First-principles data

Compound & Space group & System & Theory & Remark & Result \\
\hline
Al$_{3}$CrLa$_{3}$Ge$_{2}$ & No. 157 & neutral Ge vacancy defect, 27-atom cell & PBEsol & - & average outward displacement of the defect's nearest neighbors 0.010 Å; largest host-atom relaxation distance 0.126 Å \\
CsO & Cmce & (110) surface, 8.0 Å film & MS1 & - & valence band maximum below the vacuum level 1.8 eV \\
Rh$_{3}$ScB$_{4}$ & No. 176 & Mg incorporated on the Sc sublattice, 1 in 4 & HISS & - & N(E) within ~0.4 eV of E$_{F}$ 0.143 states/eV per atom \\
CaTiO3 & R-3 & (10-11) surface, 8.7 Å film & PET-OMAD-S (machine-learned potential) & - & surface energy 1.0 J m-2 \\
Pt$_{3}$IrCa$_{2}$Si$_{4}$ & No. 115 & neutral N interstitial, 30-atom cell & r2SCAN+SOC & - & N(E) within ~0.4 eV of E$_{F}$ 0.339 states/eV per atom \\
SnZr$_{4}$ & No. 74 & - & r2SCAN & - & a-axis lattice constant 4.936 Å; unit-cell parameter b 6.090 Å; length of lattice vector c 14.85 Å \\
beta-MnNi & - & Zn incorporated on the Mn sublattice, 12.5% Zn & PBEsol & - & N(E) within ~0.4 eV of E$_{F}$ 0.753 states/eV per atom; spin polarization ratio near the Fermi energy -31.95 %; cell spin magnetic moment 30.18 μB; largest single-site spin moment (m$_{max}$) 3.425 μB \\
Fe$_{4}$Mn & No. 166 & - & HSE06 & - & N(E) within ~0.2 eV of E$_{F}$ 0.327 states/eV per atom; spin polarization ratio near the Fermi energy -42.12 %; largest single-site spin moment (m$_{max}$) 3.541 μB \\
Al$_{2}$Zn$_{3}$Mg$_{2}$ & - & slab model of the (010) surface, about 10 Å thick (on the ordered crystal's own axes), with Hg for the outermost Mg & HSE06 & - & N(E) within ~0.2 eV of E$_{F}$ 0.329 states/eV per atom \\
Ca$_{2}$GeS$_{4}$ & No. 70 & - & r2SCAN+D3(BJ) & - & volume per atom 25 Å³ per atom \\
Ga$_{3}$In$_{3}$PAs$_{5}$ & No. 8 & Ge incorporated on the Ga sublattice (site 2 of 3), 11.1% Ge & r2SCAN+D3(BJ)-ATM & - & theoretical largest energy gap near the Fermi level 0.218 eV; theoretical HOMO-LUMO energy gap ΔE$_{HL}$ 0.000 eV \\
SnGe$_{2}$SeTe$_{2}$ & No. 8 & - & PET-OMat-S (machine-learned potential) & - & volume per atom 29 Å³ per atom \\
Pb$_{2}$Mg$_{2}$Se$_{3}$Te & No. 1 & - & PET-MAD-S 1.6 (machine-learned potential) & - & volume per atom 27 Å³ per atom \\
RhZrMg & No. 129 & - & r2SCAN & - & a-axis lattice constant 3.265 Å; length of lattice vector c 10.24 Å \\
RuPt & P4/nmm & (110) surface, 3.8 Å film & BEEF-vdW & - & electron work function 5.5 eV \\
V$_{6}$HfGe$_{6}$ & No. 191 & (10$\bar{1}$1) surface plane, 7.8 Å film & r2SCAN & - & mean nearest-neighbour distance 2.528 Å; film thickness t from the outermost nuclear positions 6.554 Å; minimum atomic pair distance r$_{min}$ 2.353 Å \\
Ga6PSb5 & Pm & neutral Sb vacancy (site 2 of 5), 24-atom cell, from the pure elements & r2SCAN & - & defect formation enthalpy ΔH$_{f}$ 2.8 eV \\
Hf4ZrSTe9 & Cm & sheet, 2 layers & vdW-DF3-opt2 & - & N(E) within ~0.2 eV of E$_{F}$ 0.203 states/eV per atom \\
VNbSb$_{4}$ & No. 8 & Ti incorporated on the Nb sublattice, 1 in 6 & optB88-vdW & - & N(E) within ~0.4 eV of E$_{F}$ 0.408 states/eV per atom \\
Mg6Y2Zr & P6/mmm & (11-20) surface, 8.9 Å film & LDA & - & electron work function 3.8 eV \\
Ba3NiO4 & R-3c & Lu substituting for Ba, 1 in 12 & HSE06 & doubtful & theoretical largest energy gap near the Fermi level 2.300 eV \\
ZrHfCN & No. 119 & (100) surface plane, 9.2 Å film & r2SCAN & - & surface energy 1.6 J m-2 \\
Ga$_{3}$Mg$_{6}$Ba$_{2}$ & No. 157 & neutral Ga vacancy defect, 33-atom cell & TM & - & N(E) within ~0.4 eV of E$_{F}$ 0.656 states/eV per atom \\
NiNb$_{2}$Ge$_{2}$ & No. 12 & (100) surface plane, 4.3 Å film & PBEsol & - & surface energy 2.0 J m-2 \\